DFT results

r²SCAN shifted to the HSE06 gap run on Fr2Na2IrO4 (C2/m, #12) finished: calculated E_onset − Eg = 0.05 eV, direct-transition absorption onset at α = 10 × 10⁴ cm⁻¹ = 2.96 eV, coefficient of direct absorption for 589 nm light = 0.00 per μm, ideal PCE at 0.5 μm absorber thickness (direct transitions only) = 10.9 %
r²SCAN+rVV10 shifted to the HSE06 gap run on K2CuBr2Cl2 (Fmmm, #69) finished: calculated E_onset − Eg = 0.18 eV, direct-transition absorption onset at α = 10 × 10⁴ cm⁻¹ = 2.57 eV, coefficient of direct absorption for 589 nm light = 0.00 per μm, ideal PCE at 0.5 μm absorber thickness (direct transitions only) = 6.8 %
r²SCAN+rVV10 shifted to the HSE06 gap run on Gd6FeCl10 (P-1, #2) finished: calculated E_onset − Eg = 0.04 eV, direct-transition absorption onset at α = 10 × 10⁴ cm⁻¹ = 1.91 eV, coefficient of direct absorption for 589 nm light = 9.7 per μm, ideal PCE at 0.5 μm absorber thickness (direct transitions only) = 25.0 %
r²SCAN+rVV10 shifted to the HSE06 gap run on Ba2HgSbP (P2_1/m, #11) finished: calculated E_onset − Eg = 0.36 eV, direct-transition absorption onset at α = 10 × 10⁴ cm⁻¹ = 1.66 eV, coefficient of direct absorption for 589 nm light = 31 per μm, ideal PCE at 0.5 μm absorber thickness (direct transitions only) = 18.3 %
r²SCAN+rVV10 shifted to the HSE06 gap run on RbCdP (P6_3/mmc, #194) finished: calculated E_onset − Eg = 0.02 eV, direct-transition absorption onset at α = 10 × 10⁴ cm⁻¹ = 1.81 eV, coefficient of direct absorption for 589 nm light = 12 per μm, ideal PCE at 0.5 μm absorber thickness (direct transitions only) = 30.5 %
r²SCAN shifted to the HSE06 gap run on Ra3Sc2AmO9 (P-3m1, #164) finished: calculated E_onset − Eg = 0.10 eV, direct-transition absorption onset at α = 10 × 10⁴ cm⁻¹ = 2.56 eV, coefficient of direct absorption for 589 nm light = 2.6 per μm, ideal PCE at 0.5 μm absorber thickness (direct transitions only) = 25.5 %
r²SCAN shifted to the HSE06 gap run on BaPdO3 (R-3m, #166) finished: calculated E_onset − Eg = 0.29 eV, direct-transition absorption onset at α = 10 × 10⁴ cm⁻¹ = 2.54 eV, coefficient of direct absorption for 589 nm light = 0.00 per μm, ideal PCE at 0.5 μm absorber thickness (direct transitions only) = 14.5 %
r²SCAN+rVV10 shifted to the HSE06 gap run on Tl2CdBr8 (C2/m, #12) finished: calculated E_onset − Eg = 0.08 eV, direct-transition absorption onset at α = 10 × 10⁴ cm⁻¹ = 3.13 eV, coefficient of direct absorption for 589 nm light = 0.00 per μm, ideal PCE at 0.5 μm absorber thickness (direct transitions only) = 14.9 %
r²SCAN+rVV10 shifted to the HSE06 gap run on CdBeTe2 (Cm, #8) finished: calculated E_onset − Eg = 0.22 eV, direct-transition absorption onset at α = 10 × 10⁴ cm⁻¹ = 3.26 eV, coefficient of direct absorption for 589 nm light = 0.00 per μm, ideal PCE at 0.5 μm absorber thickness (direct transitions only) = 9.5 %
r²SCAN+U shifted to the HSE06 gap run on Cr2VMoO6 (R3) finished: calculated E_onset − Eg = 0.09 eV, direct-transition absorption onset at α = 10 × 10⁴ cm⁻¹ = 3.47 eV, coefficient of direct absorption for 589 nm light = 0.00 per μm, ideal PCE at 0.5 μm absorber thickness (direct transitions only) = 12.5 %
r²SCAN+rVV10 shifted to the HSE06 gap run on SrSe2 (I4/mcm, #140) finished: calculated E_onset − Eg = 1.06 eV, direct-transition absorption onset at α = 10 × 10⁴ cm⁻¹ = 3.00 eV, coefficient of direct absorption for 589 nm light = 0.00 per μm, ideal PCE at 0.5 μm absorber thickness (direct transitions only) = 5.8 %
r²SCAN+rVV10 shifted to the HSE06 gap run on CsZnCrTe3 (P2_1/m, #11) finished: calculated E_onset − Eg = 0.30 eV, direct-transition absorption onset at α = 10 × 10⁴ cm⁻¹ = 1.67 eV, coefficient of direct absorption for 589 nm light = 18 per μm, ideal PCE at 0.5 μm absorber thickness (direct transitions only) = 20.4 %